We ran r²SCAN on Ga4TiO8 in C2/m (at 300 K) and found that its median free path (heat carriers) is 29 nm, its median speed (heat carriers) is 3.5 km/s and its median lifetime (heat carriers) is 7.1 ps.